Calculated properties

Crystal; Case; Functional; Remark; Energy barrier of the proposed pathway from the isolated adsorbed reactants [eV]
CuI* + H* -> Cu* + HI* on copper(111); -; r2SCAN+rVV10//rev-vdW-DF2; "the same calculation in rev-vdW-DF2 missed its lab check; probably too high; no saddle, and the path may rise further; the top lies below the separated reactants or products"; 1.92
reaction Ru(EtCp)(dmpd)* + O* → Ru(cyclo[C(CHCH3)CHCHCHCH])(dmpd)* + OH* on Ru(0001) precovered with 5.0 O per nm²; 1.59 nm² cell, dmpd: 2,4-dimethylpentadienyl; optB88-vdW//rev-vdW-DF2; "the same calculation in rev-vdW-DF2 missed its lab check on clean surfaces' barriers; no saddle, and the path may rise further"; 1.51
RhF6* + SiCl3* → RhF5* + SiCl3F* on Si-terminated RhSi(011) (MnP-type, b < a < c); -; optB88-vdW//rev-vdW-DF2; "the same calculation in rev-vdW-DF2 missed its lab check; no saddle, as the path falls straight to the products; further bonds break past the saddle"; 0.80
Langmuir–Hinshelwood step MoO2Cl2* + BH2* → MoO2Cl* + BH2Cl* on Mo(110); -; r2SCAN+rVV10//rev-vdW-DF2; "the same calculation in rev-vdW-DF2 missed its lab check; no saddle was found on the path"; 1.20
reaction TiI* + H* → Ti* + HI* on Al-terminated γ-TiAl(110); -; r2SCAN+rVV10//rev-vdW-DF2; "the same calculation in rev-vdW-DF2 missed its lab check; the energy of spin polarization is rev-vdW-DF2's; no saddle was found on the path; the slab's lower magnetic state isn't used; the top lies below the separated reactants or products"; 2.75
reaction ScI3* + H* → ScI2* + HI* on Sc/Si-terminated ScSi(010) (axes c < a < b); -; r2SCAN+rVV10//rev-vdW-DF2; "the same calculation in rev-vdW-DF2 missed its lab check; close to its periodic image, so may depend on the cell's size; no saddle, and the path may rise further; the top lies below the separated reactants or products"; 2.77
step H2O* + Cl* → HCl* + OH* on CoSi2(111) with Si termination; -; optB88-vdW//rev-vdW-DF2; "the same calculation in rev-vdW-DF2 missed its lab check; a lower minimum lies just before the saddle; no saddle was found on the path; the top lies below the separated reactants or products"; 0.11
*RhCl3 + *Al → *RhCl2 + *AlCl on Rh(111); -; rev-vdW-DF2; "this method missed its lab check; no saddle, as the path falls straight to the products; the top lies below the separated reactants or products"; -0.06
reaction TiBr* + H* → Ti* + HBr* on Si-terminated TiSi(210) (axes b < c < a); -; RPBE//rev-vdW-DF2; no saddle, and the path may rise further; 2.35
conversion of adsorbed Al(C2H5)3F and adsorbed TiF3 into adsorbed Al(C2H5)2F and adsorbed Ti(C2H5)F3 on Al-terminated Al3Ti(110); -; RPBE//rev-vdW-DF2; no saddle was found on the path; 0.34
Al(C2H5)3 + IrCl(CO)3 → Al(C2H5)3Cl + Ir(CO)3 reaction with all species adsorbed on Al/Ir-terminated IrAl(110); -; RPBE//rev-vdW-DF2; "a bond is so stretched that an adsorbate may be little more than its pieces; the barrier may be far too high, as the path may not begin at the reactant's lowest pose; no saddle was found on the path"; 0.68
Ta(NH)I2_ad + H_ad → Ta(NH)I_ad + HI_ad on TaN(10-11) (ε phase, N-terminated); -; rev-vdW-DF2; "this method missed its lab check; no saddle, and the path may rise further"; 2.73
Langmuir–Hinshelwood step IrH* + H* → Ir* + H2* over Si-terminated IrSi(011) (b < a < c cell); -; r2SCAN+rVV10//rev-vdW-DF2; "the same calculation in rev-vdW-DF2 missed its lab check; a stray imaginary mode, so a lower structure may lie near; a lower minimum lies just before the saddle; no saddle was found on the path"; 1.29
the reaction AlH(CH3)2Cl* + RuCl(CO)3* → Al(CH3)2Cl* + RuHCl(CO)3* on Al-terminated RuAl(100); -; r2SCAN+rVV10//rev-vdW-DF2; "the same calculation in rev-vdW-DF2 missed its lab check; no saddle, as the path falls straight to the products"; 1.27
surface reaction HCl* + O* → OH* + Cl* on the Co/Si-terminated CoSi(100) surface; -; optB88-vdW//rev-vdW-DF2; "the same calculation in rev-vdW-DF2 missed its lab check; no saddle, as the path falls straight to the products"; 0.14
step NH3* + F* → NH2* + HF* on NiSi2(111) with Si termination; -; optB88-vdW//rev-vdW-DF2; "the same calculation in rev-vdW-DF2 missed its lab check; no saddle was found on the path; the top lies below the separated reactants or products"; 0.98
the reaction AlH(CH3)2* + CuCl* → AlH(CH3)2Cl* + Cu* on Al-terminated θ-CuAl2(001); -; r2SCAN+rVV10//rev-vdW-DF2; "the same calculation in rev-vdW-DF2 missed its lab check; no saddle, as the path falls straight to the products"; 0.12
the reaction H2* + F* → HF* + H* on Ir(111); -; optB88-vdW//rev-vdW-DF2; "the same calculation in rev-vdW-DF2 missed its lab check; a stray imaginary mode, so a lower structure may lie near; no saddle was found on the path"; 0.00
the reaction RhF6* + AlI3* → RhF5* + AlFI3* on Al/Rh-terminated RhAl(110); -; rev-vdW-DF2; "this method missed its lab check; no saddle, as the path falls straight to the products; further bonds break past the saddle; the top lies below the separated reactants or products"; -1.64
reaction Ni(iPr-amd)* + H* → Ni* + HiPr-amd* on Ni/Si-terminated NiSi(111); HiPr-amd: N,N'-diisopropylacetamidine, iPr-amd: N,N'-diisopropylacetamidinate; rev-vdW-DF2; "this method missed its lab check; no saddle was found on the path"; 1.92
CoCl* + H* -> Co* + HCl* on cobalt(0001); -; r2SCAN+rVV10//rev-vdW-DF2; "the same calculation in rev-vdW-DF2 missed its lab check; probably too high; no saddle, and the path may rise further"; 2.04
surface step ScI* + H* → Sc* + HI* on Al3Sc(111) terminated by both Al and Sc; -; rev-vdW-DF2; "this method missed its lab check; no saddle, and the path may rise further; the top lies below the separated reactants or products"; 2.52
the reaction SiH4* + Cl* → SiH3* + HCl* on Ru/Si-terminated CsCl-type RuSi(110); -; RPBE//rev-vdW-DF2; "no saddle was found on the path; the top lies below the separated reactants or products"; 0.58
reaction Hf(N(CH3)2)2* + H* → Hf(N(CH3)2)* + HN(CH3)2* on Si-terminated HfSi(210) (axes b < c < a); -; RPBE//rev-vdW-DF2; "a lower minimum lies just before the saddle; no saddle was found on the path"; 1.08
the reaction AlCl* + H* → Al* + HCl* on Al/Co-terminated CoAl(110); -; RPBE//rev-vdW-DF2; "no saddle was found on the path; the top lies below the separated reactants or products"; 2.50
conversion of adsorbed AlH(CH3)2I and adsorbed TaI4 into adsorbed Ta(CH3)I4 and adsorbed AlH(CH3)I on Al-terminated Al3Ta(110); -; r2SCAN+rVV10//rev-vdW-DF2; "the same calculation in rev-vdW-DF2 missed its lab check; a lower path, on which other bonds change too, may exist; no saddle, as the path falls straight to the products"; 1.51
reaction SiI* + H* → HI* + Si* on Si-terminated hexagonal MoSi2(10-11); -; RPBE//rev-vdW-DF2; no saddle was found on the path; 1.61
surface step TiI* + H* → Ti* + HI* on TiN(100) terminated by both N and Ti; -; r2SCAN+rVV10//rev-vdW-DF2; "the same calculation in rev-vdW-DF2 missed its lab check; no saddle, and the path may rise further; the top lies below the separated reactants or products"; 2.34